r2SCAN meta-GGA gives interstitial I in Cu [Fm-3m] (most stable site, I takes a site of Cu and pushes that atom out, I next to 13 Cu, host Cu displaced off the lattice sites) a minimum I-Cu distance of 2.68 Å and an off-centre distance of iodine from the closest ideal copper site (vacated) of 0.04 Å.